First-principles data

Calculations on La$_{2}$AuSb (Cmcm) with r²SCAN+rVV10 yield a colour CIELAB (L*) of 69, a colour CIELAB (a*) of 2, a colour CIELAB (b*) of 2 and a colour CIELAB (C*) of 2. With r²SCAN, we obtain for Sc$_{4}$CuZnGa$_{2}$ (R$\bar{3}$m) a bulk modulus of 88 GPa. Calculations on BiMgCoO$_{5}$ (P2$_{1}$/c) with r²SCAN+U yield a distance to the next valence band of its spin of 0.17 eV. Calculations on Ti$_{2}$NiRu (P4/mmm) with r²SCAN yield a net moment of 0.00 μB per atom.